With DFT-r2SCAN, we obtain for a neutral Fe vacancy in HoFe2Ge2 [I4/mmm] (Fe-rich) an E_f of 1.00 eV. With DFT-r2SCAN, we obtain for a neutral Mg vacancy in SrMg₂Au [Cmcm, #63] (Mg-rich conditions) an E_f of 1.19 eV. With DFT-r2SCAN, we obtain for a neutral O vacancy in AlCrO₃ [R3̄, #148] (O-rich conditions) an E_f of 6.05 eV. Calculations on a neutral Al vacancy in MgPtAl₂ [Cmcm, #63] (Al-rich conditions) with DFT-r2SCAN yield an E_f of 1.98 eV. Calculations on a neutral N vacancy in ZnGa2GeN4 [I-42m] (N-rich) with DFT-r2SCAN yield an E_f of 3.67 eV. With DFT-r2SCAN, we obtain for a neutral S vacancy in PbZrS₃ [Pnma, #62] (S-rich conditions) an E_f of 2.74 eV. With DFT-r2SCAN, we obtain for a neutral Nb vacancy in NbPt₂Zn [I4/mmm, #139] (Nb-rich conditions) an E_f of 0.77 eV. Calculations on a neutral N vacancy in Zr₆ON [R3̄, #148] (N-rich conditions) with DFT-r2SCAN yield an E_f of 4.09 eV.